Simulation summary

Task: estimate the DFT-PBEsol result for a (010) film of Sc3As2S (about 8 Å thick).
Answer: vacuum work function 3.59 eV

Q: What does N12 give for rhombohedral ordered Ta0.5Nb0.5C(11-20) (space group R3m, rhombohedral) (9.3 Å film)?
A: The vacuum work function is 3.59 eV.

Task: estimate the DFT-PBEsol result for trigonal Ru4Rh(10-11) (space group P-3m1, trigonal) (9.3 Å film).
Answer: vacuum work function 4.81 eV

Task: estimate the DFT-PBEsol result for trigonal Zr2S(11-20) (space group P-3m1, trigonal) (3.5 Å film).
Answer: vacuum work function 3.70 eV

Q: What does DFT-HSE06 give for monoclinic Pt2Pd3Zn2(100) (space group C2/m, monoclinic) (4.4 Å film)?
A: The vacuum work function is 4.79 eV.

Task: estimate the TASK result for tetragonal CaPd4In2(100) (space group P42/mnm, tetragonal) (11.7 Å film).
Answer: vacuum work function 3.07 eV

Task: estimate the DFT-PBEsol result for the (110) surface of Sc5NiAg4 (space group P4/mmm) (6.9 Å film).
Answer: vacuum work function 3.51 eV

Q: What does rev-vdW-DF2 give for a thin film exposing the (110) face of Cr4Al (about 9 Å thick ({310} on the underlying cubic axes))?
A: The vacuum work function is 4.13 eV.

Task: estimate the DFT-HSE06 result for trigonal Ca3Mg4Y2(0001) (space group P-3m1, trigonal) (10.2 Å film).
Answer: vacuum work function 2.68 eV

Q: What does r2SCAN+rVV10 give for the (110) surface of SrCaPtAu (space group F-43m) (10.2 Å film)?
A: The vacuum work function is 2.59 eV.

Q: What does r2SCAN+D3(BJ) give for tetragonal Ru2RhAl3(110) (space group P4/mmm, tetragonal) (4.2 Å film)?
A: The vacuum work function is 4.77 eV.

Q: What does WC give for tetragonal Ti3TaIn2(110) (space group P4/mmm, tetragonal) (4.6 Å film)?
A: The vacuum work function is 4.21 eV.